Computed values

| Crystal | System | Functional | Remark | Thermodynamic transition level ε(+3/+1) relative to the valence band maximum of amorphous Si3N4 [eV] |
|---|---|---|---|---|
| N vacancy near the interface of SiO2 on Si3N4 (model 2) | 3-coordinated site (all Si) in amorphous Si3N4, 4.9 Å away from interface 2 | r²SCAN | one site in one model; the glass itself may hold the carrier; its rebonding leaves an atom further out short of a bond; the same calculation in HSE06 missed its lab check | 0.73 |